With DFT-HSE06, we obtain for Mg5Ta4O15 (P1, no. 1) a computed band gap of 5.19 eV.
With DFT-HSE06, we obtain for Nb2O3(SO4)2 (R32) a computed band gap of 3.76 eV.
With G0W0 with spin-orbit coupling, we obtain for pyrochlore Y2Ge2O7 a computed band gap of 5.84 eV.
With GW (G₀W₀@r2SCAN), we obtain for chalcopyrite BeSiP2 (start: r²SCAN) a computed band gap of 2.22 eV.
With DFT-HSE06, we obtain for Mg3ZnO4 (I4/mmm, no. 139) a computed band gap of 4.45 eV.
Calculations on LiBC (I41md) with DFT-HSE06 yield a computed band gap of 0.00 eV.
With DFT-HSE06, we obtain for AgBe2Au3O8 (P2_1/m, no. 11) a computed band gap of 2.24 eV.
With DFT-HSE06, we obtain for wurtzite HgS (P63mc) a computed band gap of 0.46 eV. When HgS (hexagonal, P3121) is measured, the band gap is 2.0 eV (300 K).